Calculated properties

We ran HSE06+D3(BJ) on a sheet of Br2 Cu1 Li1 (-1% in-plane uniaxial strain perpendicular to the shortest lattice vector) and found that its calculated smallest direct gap is 4.057 eV. When As1 Ge1 N1 Zn1 (P3m1, #156) (at 2.5 GPa) is calculated with DFT (PBE), the volume is 17 Å³/atom.